Computed values

Crystal; Functional; Remark; Result
calcium atom replacing tungsten in a free-standing 2H-WS2 monolayer; HSE06; "a lower bound, as the guest's own compounds aren't counted; not checked against measurements"; "ΔE_f, neutral charge state, W-rich, Ca supplied by fcc Ca 3.36 eV; ΔE_f, neutral charge state, S-rich, Ca supplied by fcc Ca 0.62 eV"
NO incorporated substitutionally on the selenium sublattice of a free-standing InSe monolayer; r2SCAN+rVV10; not checked against measurements; formation energy when neutral (from N2 gas, O2 gas and solid Se) 1.00 eV
niobium atom replacing platinum in a free-standing 1T-PtS2 monolayer; rev-vdW-DF2; "a lower bound, as the guest's own compounds aren't counted; not checked against measurements"; "E_form of the neutral defect, Pt-rich, Nb reference: bcc bulk -1.01 eV; E_form of the neutral defect, S-rich, Nb reference: bcc bulk -2.00 eV"
aluminum substituting for germanium in a free-standing black-phosphorus-like puckered GeSe monolayer; r2SCAN+rVV10; not checked against measurements; formation energy when neutral (from fcc Al and diamond-structure Ge) -0.59 eV